Calculated properties

| compound | symmetry | functional | result |
|---|---|---|---|
| InGa3O6 | Cm | r2SCAN | elastic stiffness C44 30.8 GPa; elastic stiffness C55 64.3 GPa; elastic stiffness C66 80.7 GPa; elastic stiffness C15 51.0 GPa; elastic stiffness C25 39.4 GPa; elastic stiffness C35 25.6 GPa |
| beta-AgVO3 | #8 | r2SCAN | elastic stiffness C11 87.1 GPa; elastic stiffness C12 74.9 GPa; elastic stiffness C13 61.7 GPa; elastic stiffness C22 245 GPa; elastic stiffness C23 97.3 GPa; elastic stiffness C33 111 GPa |